{"compound": "Hf-Rh-Ga compound HfRh2Ga", "space_group": "I4/mmm", "method": "HSE12", "mean density of states in a window of roughly ±0.4 eV centred on E_F [states/eV per atom]": 0.414}